Calculated properties

Task: estimate the GW (G₀W₀@r2SCAN) result for AlGa2PSb2 (Imm2, #44) (on the lattice of Ga2AlPAs2).
Answer: calculated minimum direct energy gap 1.058 eV

Task: estimate the GW (G₀W₀@HSE06) result for Sr4GeTe5 (I4/mmm, #139).
Answer: calculated minimum direct energy gap 1.676 eV

Q: What does GLLB-SC give for pyrochlore Sc2Si2O7 (at 2 GPa)?
A: The calculated minimum direct energy gap is 6.993 eV.

Task: estimate the Hartree-Fock result for RbKTe (P4/nmm).
Answer: calculated minimum direct energy gap 7.887 eV

Task: estimate the SCAN result for BiSeO (I4/mmm) (at 6 GPa).
Answer: calculated minimum direct energy gap 0.797 eV

Q: What does DSH give for LiScTe2 (P-3m1)?
A: The calculated minimum direct energy gap is 2.456 eV.

In experiments on unstrained ZnGaInO4 (R-3m), the band gap is 3.5 eV (single crystal).
Task: estimate the hybrid DFT (HSE06) result for ZnGaInO4 (R3m, #160) (-0.75% uniaxial strain along [1-100]).
Answer: calculated minimum direct energy gap 2.987 eV

Task: estimate the hybrid DFT (HSE06) result for In2AlSb3 (Cmc21).
Answer: calculated minimum direct energy gap 0.908 eV

Task: estimate the hybrid DFT (HSE06) result for BeHg2SeTe2 (Imm2, #44) (at 3 GPa).
Answer: calculated minimum direct energy gap 0.723 eV

Q: What does DD-r2SCANH give for Ba4SeS2Te (Pmmm, #47)?
A: The calculated minimum direct energy gap is 3.320 eV.

Q: What does GW (G₀W₀@PBEsol) give for AlGaAs2 (Cm, #8)?
A: The calculated minimum direct energy gap is 1.710 eV.

In the lab, LaPO4 (P21/c) shows a band gap of 8.7 eV.
Q: What does DD-RSH-CAM give for LaPO4 (I41/a)?
A: The calculated minimum direct energy gap is 8.959 eV.